Crystal	Symmetry	Method	Result
(NS₂)(AsF₆)	C2/m	HISS	calculated band gap by HISS 3.61 eV; calculated excess of the least direct gap over the band gap by HISS 0.01 eV
1:2 ordered perovskite Ba₃MgTa₂O₉	-	evGW0 from r²SCAN	least direct gap by evGW0 5.93 eV